Computed values

At the PBEsol on r²SCAN+rVV10 geometries level, the short-circuited Mo(110)/Pca2_1-Hf0.5Zr0.5O2(001)/Mo(110) heterostructure (8 cation planes thick, ordered alloy, bcc Mo strained to fit the film, abrupt single-domain model, polarization counted from cubic fluorite, with 1/6 O removed for each outermost cation at its top interface, polarized away from the top interface) (remark: not checked against measurements) shows a shift in the top-electrode electron injection barrier, referenced to the stoichiometric interface of 0.06 eV.
According to PBEsol on r²SCAN+rVV10 geometries, the short-circuited W(110)/Pca2_1-Hf0.5Zr0.5O2(001)/W(110) heterostructure (8 cation planes thick, ordered alloy, bcc W strained to fit the film, abrupt single-domain model, polarization counted from cubic fluorite, with 1 O added for each outermost cation at its top interface, polarized away from the top interface) (remark: not checked against measurements) has a shift in the top-electrode electron injection barrier, referenced to the stoichiometric interface of 0.43 eV.